First-principles data

Compound & Case & Method & Remark & Activation energy E$_{a}$ with respect to the adsorbed reactant state [eV] & Transition-state energy relative to the separated reactants [eV] & Activation energy of the reverse reaction starting from the adsorbed products [eV] & Overall activation energy (maximum energy rise from any state to any later state, desorption included) [eV] \\
\hline
Si(111) with a monolayer of H (one on each outermost Si atom) & etch step (*Si)GeH2(OH) + H(g) → *Si• + GeH3(OH)(g) (H• breaking the last Ge-Si back bond, from the Ge side), 1.15 nm² surface cell & HSE06-D3(BJ)//r2SCAN+rVV10 with a CCSD(T) cluster correction & this method missed its lab check on barriers; a lower path may exist; for an etchant aimed at that atom, though a free one may go elsewhere; semilocal DFT tends to lower or remove radicals' barriers & 0.27 & 0.27 & 1.31 & 0.28 \\